First-principles data

Task: estimate the PBEsol+DMFT result for Ir₅Ni₃ [I-4m2].
Answer: largest persistent d-electron local moment in the paramagnet 0.179 μB, maximum instantaneous local moment of a d shell 1.071 μB and mass enhancement factor 1.237

Q: What does r2SCAN+rVV10 give for SiSb₄Se₇ [P-3m1]?
A: The volume per atom is 26.0 Å^3/atom.

Q: What does PBEsol+SOC give for UAl₂ [Fd-3m] (uniaxial strain ε = +2% along [001])?
A: The net spin moment is 0.67 μB/atom.

Q: What does MACE-MPA-0 (machine-learned potential) give for ZrNi₂Cd₅ [I4/mmm]?
A: The Voigt–Reuss–Hill shear modulus is 26.69 GPa, the Hill Young's modulus E_H is 72.01 GPa, the c11 is 136.9 GPa, the c12 is 26.38 GPa, the c13 is 74.26 GPa and the c33 is 92.89 GPa.

Q: What does DFT-PBEsol give for Zr₈Ru₃Zn [P4/mmm]?
A: The density of states within about 0.4 eV of the Fermi energy is 0.860 states/eV per atom, the Voigt–Reuss–Hill shear modulus is 59.30 GPa, the Hill Young's modulus E_H is 155.4 GPa, the c11 is 244.4 GPa, the c12 is 91.37 GPa and the c13 is 99.35 GPa.

Q: What does hybrid DFT (HSE06) give for ZnTiO₃ [I4/mcm]?
A: The m_e* is 0.33 m_0.

Task: estimate the rev-vdW-DF2 result for WSSe [P-6m2] (+0.5% (0001) biaxial strain).
Answer: hole effective mass (harmonic mean over directions) 0.747 m_0, ΔE vs. the undeformed cell 0.717 meV/atom and half-trace of the in-plane stress tensor (compression negative) 1.272 GPa

Task: estimate the optB88-vdW result for C₆H₁₂N₂O₄Sn [C2/c] (remark: doubtful).
Answer: m_e* 7.29 m_0

Task: estimate the DFT (r2SCAN) result for CuBi₂F₈ [C2/m].
Answer: net spin moment 0.09 μB/atom

Q: What does DFT (r2SCAN) give for CrRu₃ [Pmmn]?
A: The B_0 is 319 GPa.

Task: estimate the DFT-PBEsol result for BiTl2FeO6 [P1] (spins 120° spiral).
Answer: avg. NN distance r_NN 2.096 Å

Task: estimate the PBEsol+SOC result for CaCoSn [P4/nmm].
Answer: net spin moment 0.19 μB/atom

Q: What does MS2 give for K2Se5 [C2/m] (remark: doubtful: it includes the strain energy of another functional's geometry)?
A: The formation enthalpy is -0.65 eV/atom.

Task: estimate the DFT (r2SCAN) result for Sr₂Ag₂PtO₂Se₂ [I4/mmm].
Answer: density of states within about 0.2 eV of the Fermi energy 0.333 states/eV per atom, Voigt–Reuss–Hill shear modulus 33.32 GPa, Hill Young's modulus E_H 87.66 GPa, c11 172.7 GPa, c12 67.50 GPa and c13 46.97 GPa

Q: What does evGW0@r2SCAN give for MoCl6 [P-31m] (at 2 GPa)?
A: The calculated lowest direct band-gap energy E_dir is 2.384 eV.

Task: estimate the PET-MAD-S 1.6 (machine-learned potential) result for SrAu4In2 [I4/mmm].
Answer: volume per atom 21.6 Å^3/atom

Q: What does HISS give for CdCrSi₄O₁₀ [P4/ncc]?
A: The B_0 is 120 GPa.

Task: estimate the DFT (r2SCAN) result for FeRuZn₆ [Cmcm] (sheared by +2.25% between the [010] and [001] axes).
Answer: net spin moment 0.00 μB/atom

Task: estimate the r2SCAN+rVV10 result for ZrTiSe₃Te [Cm] (at p = 1.5 GPa) (remark: doubtful: the average over energy may be far from the value at the Fermi level itself, and can even change the other way).
Answer: density of states within about 0.2 eV of the Fermi energy 0.175 states/eV per atom

Q: What does DFT (LDA) give for SnFBr [P2₁/m]?
A: The calculated lowest direct band-gap energy E_dir is 2.174 eV.

Task: estimate the EAM (force field) result for Ti₅Ni₄Pt [P4/mmm] (remark: doubtful: it relaxed to a cell whose proportions differ from the given one's by over 8%).
Answer: B_0 132 GPa

Task: estimate the DFT (r2SCAN) result for TiGeSe [P4/nmm] (uniaxial strain ε = +0.5% along [100]).
Answer: cell parameter along the c axis 7.889 Å, mass per unit volume 6.443 g/cm^3, avg. NN distance r_NN 2.658 Å, minimum distance from Ti to its nearest neighbors 2.711 Å, largest Ti–ligand distance in the first coordination shell 2.833 Å and average strain perpendicular to the loading direction -0.130 %

Q: What does WC give for CrMnPt₄Al₂ [P4/mmm] (remark: not the ground state)?
A: The volume per atom is 14.3 Å^3/atom.

Q: What does DFT (LDA) give for MgPd₂Ag [F-43m]?
A: The density of states within about 0.2 eV of the Fermi energy is 0.345 states/eV per atom and the mean Fermi speed is 7.475 10⁵ m/s.